DFT results

[PBE] NbMo2CN2 (P3m1, no. 156), (11-20)-oriented surface, 8.8 Å film: mean NN distance = 2.106 angstrom, z_max − z_min of the slab's atomic positions = 7.301 angstrom, shortest interatomic distance = 2.007 angstrom
[PET-MAD-S 1.6 (machine-learned potential)] Cd3F2Br3Cl (Fmm2, no. 42): frequency of the highest optical mode at Γ in the computed cell = 513.3 cm-1, mixing energy relative to Cd3F2Br4 and Cd3F2Cl4 in the I4/mmm structure = -0.091 meV/atom